{"compound": "SiH2N(C(CH3)(NCH3))(CH3) adsorbed on Si-terminated MnP-type RhSi(011) (axes b < a < c)", "method": "rev-vdW-DF2", "N–Si bond length in the adsorbate [Å]": 1.84, "d_max(Si-H) within the adsorbate [Å]": 1.77}
{"compound": "the gas-phase dissociative electron attachment e⁻ + NbOF2 → NbOF + F⁻", "method": "CCSD(T)//ωB97X-D3(BJ)", "remark": "not checked against measurements; some of this molecule's thresholds have a large triples correction", "thermodynamic threshold (T = 0 K) [eV]": 3.09}
{"compound": "one tantalum atom adsorbed on a graphene sheet", "system": "unreacted with the surface", "method": "rev-vdW-DF2", "remark": "the same calculation in r2SCAN+rVV10 missed its lab check", "adsorption energy relative to the isolated gas-phase atom (positive = exothermic) [eV]": 1.66}
{"compound": "sapphire (aluminium oxide)", "system": "phosphorus replacing oxygen (P_O), charge +5, P relaxed off the site, like an interstitial beside a vacancy", "method": "GGA-PBEsol", "d(P–O) for the 2 closest O neighboring P or its starting site [Å]": 1.56, "k_stretch(P–O) for the 2 nearest O neighbouring P or its starting site [eV/Å²]": 32.7, "d(P–Al) for the 2 closest Al neighboring P or its starting site [Å]": 2.88, "k_stretch(P–Al) for the 2 nearest Al neighbouring P or its starting site [eV/Å²]": 2.2, "phosphorus–aluminum separation for the 3rd to 4th closest Al atoms in the combined coordination environment of P and its starting site [Å]": 2.94, "P–Al stretching force constant for the 3rd to 4th nearest Al among the neighbors of P and of its initial site [eV/Å²]": 3.2}
{"compound": "AuCu3", "space_group": "Pm-3m", "system": "superlattice intrinsic stacking fault (SISF) on (111), with a shift of 1/3[-1-12], under 3% tensile strain along the plane's normal, counting the work against that constant stress", "method": "r²SCAN", "remark": "this method missed its lab check", "fault energy per unit area [mJ/m²]": 38.4}
{"compound": "HfZrO4 (hafnium zirconate)", "space_group": "Pc", "system": "rhodium replacing hafnium (Rh_Hf), polar orthorhombic phase, Hf and Zr in alternate (001) planes, charge -1, atom: O with 1 Rh at 1.99 Å and 2 Zr at 2.02 to 2.16 Å, 2.0 Å from the defect", "method": "HSE06 ΔSCF on r²SCAN geometries", "remark": "such values missed their lab check", "O 1s core-level shift relative to the same site in the perfect crystal [eV]": 0.09, "O 1s core-level shift with respect to the site-averaged pristine bulk value [eV]": -0.14}
{"compound": "ZrO2", "space_group": "P42/nmc", "system": "Er on Zr's site, with the pure elements as reservoirs", "method": "r²SCAN with HSE06 band edges", "remark": "the guest's 4f shell is frozen; not checked against measurements", "formation energy (EF = Eg/2) [eV]": 0.72, "ground-state defect charge for EF − EV = Eg/2 [e]": -1}
{"compound": "Mn on the Al site at the (101)[010] symmetric tilt grain boundary of θ-CuAl2", "system": "1.08 solute atoms per nm²", "method": "PBEsol + Landauer transport", "remark": "the same calculation in r2SCAN missed its lab check on pure metals' clean boundaries; a lower structure of the clean boundary exists; what a magnetic solute adds depends strongly on the functional; may not be converged", "added area-specific resistance vs. the undoped boundary [fΩ m²]": 0.059, "specific resistance (resistance × area) [fΩ m²]": 0.697, "electron reflection coefficient R (mean) [%]": 41.3, "area-normalized Landauer conductance [×10¹⁵ S/m²]": 0.5932}